First-principles data

With r²SCAN, we obtain for SnIn₄Sr₅ (P4/mmm, #123) a DOS at the Fermi level of 0.51 per eV per atom. With r²SCAN, we obtain for YCo2Al10 (Cmcm) a G-modulus of 76.6 GPa, a modulus of elasticity in tension of 189 GPa, a transverse contraction ratio of 0.23, a D_calc of 4.00 g/cm^3, a bulk modulus under hydrostatic loading of 117 GPa and an elastic anisotropy (universal index) of 0.02. With r2SCAN+rVV10, we obtain for Sn₂MnTl₃Se₆ (C2/m, #12) a Fermi-level DOS including spin-orbit effects of 0.24 per eV per atom. With r²SCAN, we obtain for Mn2RhSe4 (Cm) (remark: metallic, and in good metals electrons carry most of the heat) a Pugh's ductility index (B/G) of 2.17, a longitudinal sound velocity of 3.92 km/s, a sound velocity v_T (shear mode) of 2.09 km/s, an average elastic wave velocity v_m of 2.34 km/s, a Debye temperature (Θ_D) of 256 K and a κ_L,min of 0.61 W/mK.